Sc2Ag3 (I4/mmm) was studied in DFT (r2SCAN), where its volumetric mass density equals 7.17 g/cm3, its energy relative to competing phases equals 21 meV atom⁻¹, its cohesive energy (E_coh) equals 3.59 eV/atom and its electronic density of states at the Fermi level N(E_F) equals 0.62 per eV per atom.

1T-silicon ditelluride was studied in DFT (r2SCAN), where its hyperbolic window width ΔE equals 0.15 eV, its chroma equals 12, its L* colour parameter equals 67, its a* (CIE 1976 L*a*b*) equals 12, its colour coordinate b* equals -3 and its smallest principal value of ħω_p equals 2.08 eV.